DFT results

1. clean Rh(111), surface Rh atom (bonded to 9 Rh, and to N of the adsorbate; 0.3 Å above the adsorbate-free surface's top heavy atom; one of 4 alike) beside reacted Ta(NMe2)5 (split into C8H24N4Ta (on Rh) and C2H6N (on Rh)), at a coverage of 1.01/nm²: r2SCAN on r2SCAN+rVV10 geometries (remark: other products may be lower) ground-state partial charge on Rh from Bader analysis 0.01 e, q<sub>Bader</sub>(Rh) with the core hole (hole charge included) -0.09 e, range (max − min) of Rh 3d5/2 shifts over like atoms in the initial-state approximation 0.12 eV